Computed values

CdIn2SnN4 in I-42m by PET-OMat-S (machine-learned potential) -> formation energy 0.11 eV per atom
NaLa2TaO6 in P21/c by BEEF-vdW (remark: doubtful: it includes the strain energy of another functional's geometry) -> formation energy -3.16 eV per atom
Cs4 F1 H3 in I4/mmm by r²SCAN -> formation energy -0.91 eV per atom
Al1 Ca3 N1 in Pm-3m by LDA -> formation energy -0.66 eV per atom
Ag1 La3 N3 in P4/mmm by PET-OMat-S (machine-learned potential) -> formation energy -1.10 eV per atom
Mg1 Mo1 Pd6 in P4/mmm by HSE -> formation energy -0.38 eV per atom
C1 O3 Sb1 in R-3m by r²SCAN+D3(BJ) -> formation energy -1.21 eV per atom
Br2 O1 Te1 in Pca21 by HSE06+D3(BJ) (remark: doubtful: it relaxed to a cell whose proportions differ from the given one's by over 8%) -> formation energy -0.68 eV per atom
RuIrCu in P4/nmm by r²SCAN -> formation energy 0.04 eV per atom
ZrVNb2N4 in P3m1 by GGA-PBEsol -> formation energy -1.37 eV per atom
As1 Cd1 Pt5 in P4/mmm by r²SCAN+D3(BJ)-ATM -> formation energy -0.31 eV per atom
Cd5Hg2S6Se in Imm2 by r²SCAN-L (remark: doubtful: it includes the strain energy of another functional's geometry) -> formation energy -0.60 eV per atom
MgZr2Zn in P4mm by GGA-PBEsol -> formation energy -0.11 eV per atom
Pb4ZnS5 in I4 by HSE -> formation energy -0.56 eV per atom
BaSrIn in F-43m by PET-MAD-S 1.6 (machine-learned potential) -> formation energy -0.37 eV per atom
SrB2Te4 in Cccm by r²SCAN -> formation energy -0.38 eV per atom
K2 O3 Se1 in P-3m1 by r²SCAN -> formation energy -1.60 eV per atom; vs lab value: K2 O3 Se1 (phase not stated): formation enthalpy -982 kJ/mol, or -1.7 eV/atom (298 K)
Al6 Hf1 V1 in P4/mmm by LDA -> formation energy -0.34 eV per atom
Au1 Hf1 Pd1 Pt1 in I-4m2 by BEEF-vdW -> formation energy -0.77 eV per atom
Br2 Cl2 Mg1 Rb2 in I4/mmm by GGA-PBEsol -> formation energy -1.92 eV per atom
Hf2CSb in P63/mmc by SCAN (remark: doubtful: it includes the strain energy of another functional's geometry) -> formation energy -0.84 eV per atom
N2 O3 Zr3 in Cmcm by LDA (remark: doubtful: it includes the strain energy of another functional's geometry) -> formation energy -3.01 eV per atom
Au1 Ge1 Y2 in Amm2 by r²SCAN+rVV10 -> formation energy -1.01 eV per atom
Al7 As3 P3 Sb1 in R3m by GGA-PBEsol -> formation energy -0.42 eV per atom